compound, system, functional, remark, result
"silanol-terminated SiO2 (α-cristobalite, (101) face) with 4.9 single ≡Si–OH sites per nm²", "Si atom (in C3H9ClSbSeSi; bonded to 3 C and Se) of the adsorbed product of the step O-SbCl2* + Se(SiMe3)2 → O-SbCl(Se(SiMe3))* + SiMe3Cl (earlier: SbCl3 binds at O-H and loses Cl as HCl), adsorbate coverage of 0.61 per nm²", HSE06 ΔSCF on r2SCAN+rVV10 geometries, "not checked against measurements; the product may have lower forms; less sure, as electrons probably drifted into a level that the hole pulls down", core-level Si 2p3/2 binding-energy shift (relative to Si bonded to 3 C and Se in gaseous Se(SiMe3)2) -0.12 eV
bare Ta(110), "Si atom (in ClSi; bonded to Cl, and to 4 Ta of the surface) of reacted SiCl4 (split into ClSi (on Ta) and 3 × Cl (on Ta)), coverage 0.81 per nm²", r2SCAN ΔSCF on r2SCAN+rVV10 geometries, not checked against measurements; other products may be lower, "core-level Si 2p3/2 binding-energy shift (relative to Si bonded to 4 Cl in gaseous SiCl4, after adding the adsorbate-free surface's work function) -6.41 eV; initial-state part of the Si 2p3/2 shift (relative to Si bonded to 4 Cl in gaseous SiCl4, after adding the adsorbate-free surface's work function) -2.92 eV; final-state (screening) part of the Si 2p3/2 shift (relative to Si bonded to 4 Cl in gaseous SiCl4, after adding the adsorbate-free surface's work function) -3.49 eV"
β-Si3N4(0001) with 6.0 NH2 and 6.0 NH per nm², "Si atom (in C4H12N2Si; bonded to H and 2 N, and to N of the surface) of the adsorbed product of the step N-SiH(NMe2)2* + H → N-SiH(NMe2)(NMeCH2)* + H2 (earlier: SiH(NMe2)3 binds at N-H and loses NMe2 as HNMe2), coverage 0.67 per nm²", PBEsol ΔSCF on r2SCAN+rVV10 geometries, not checked against measurements; the product may have lower forms, core-level Si 2p3/2 binding-energy shift (relative to Si bonded to H and 3 N in gaseous SiH(NMe2)3) -1.03 eV
surface-hydroxylated (0001) α-Al2O3 (areal density of bridging OH = 15.3 nm⁻²), "Si atom (in Cl2Si; bonded to 2 Cl, and to 3 O of the surface) of the adsorbed product of the step O-H* + O-SiCl3* → (O)2SiCl2* + HCl (earlier: SiCl4 binds at O-H and loses Cl as HCl), adsorbate coverage of 0.73 per nm²", r2SCAN ΔSCF on r2SCAN+rVV10 geometries, not checked against measurements; the product may have lower forms, core-level Si 2p3/2 binding-energy shift (relative to Si bonded to 4 Cl in gaseous SiCl4) -3.24 eV; initial-state part of the Si 2p3/2 shift (relative to Si bonded to 4 Cl in gaseous SiCl4) -2.36 eV; final-state (screening) part of the Si 2p3/2 shift (relative to Si bonded to 4 Cl in gaseous SiCl4) -0.88 eV
clean (10-10)-oriented GaN surface, "Si atom (in SiH3; bonded to 3 H, and to N of the surface) of reacted SiH4 (split into SiH3 (on N) and H (on Ga)), adsorbate coverage of 1.01 per nm²", PBEsol ΔSCF on r2SCAN+rVV10 geometries, not checked against measurements; other products may be lower, core-level Si 2p3/2 binding-energy shift (relative to Si bonded to 4 H in gaseous SiH4) -0.99 eV
"Si(100)-(2×1), with one OH and one H on each dimer, and every OH on the same side of the row", "Si atom (bonded to 2 H, and to O of the surface) of intact adsorbed SiH2, coverage 0.85 per nm²", r2SCAN ΔSCF on r2SCAN+rVV10 geometries, "not checked against measurements; the surface is metastable, as it has a lower form; at best metastable, as a reacted form is lower", core-level Si 2p3/2 binding-energy shift (relative to Si bonded to 2 H in gaseous SiH2) -3.90 eV; initial-state part of the Si 2p3/2 shift (relative to Si bonded to 2 H in gaseous SiH2) -1.33 eV; final-state (screening) part of the Si 2p3/2 shift (relative to Si bonded to 2 H in gaseous SiH2) -2.57 eV
"Ru(0001), with a quarter layer of O in hcp hollows (2×2)", "Si atom (in C4H11NSi; bonded to H and N, and to O and Ru of the surface) of reacted SiH3(NEt2) (split into C4H11NSi (on O and Ru) and 2 × H (on Ru)), coverage 0.99 per nm²", RPBE ΔSCF on r2SCAN+rVV10 geometries, not checked against measurements; other products may be lower, "core-level Si 2p3/2 binding-energy shift (relative to Si bonded to 3 H and N in gaseous SiH3(NEt2), after adding the adsorbate-free surface's work function) -1.28 eV"